| Compound | Space group | Functional | Result |
|---|---|---|---|
| TiAu2 | I4/mmm, No. 139 | vdW-DF2 | site-resolved spin magnetic moment of Ti 0.66 Bohr magnetons |
| eta-carbide-type Ti4Ni2O | - | HSEsol | site-resolved spin magnetic moment of Ti 0.47 Bohr magnetons; site-resolved spin magnetic moment of Ni 0.54 Bohr magnetons |
| rhombohedral titanous fluoride | R-3c, No. 167 | optB86b-vdW | site-resolved spin magnetic moment of Ti 0.72 Bohr magnetons |
| half-Heusler TiCoSb | F-43m | revPBE | site-resolved spin magnetic moment of Ti 0.00 Bohr magnetons; site-resolved spin magnetic moment of Co 0.00 Bohr magnetons |